Calculations on ordered Tl2Te0.5S0.5 (space group C2/c) with r²SCAN+rVV10 yield a mean Bader charge (Tl) of 0.42 e, a mean Bader charge (Te) of -0.73 e and a mean Bader charge (S) of -0.96 e.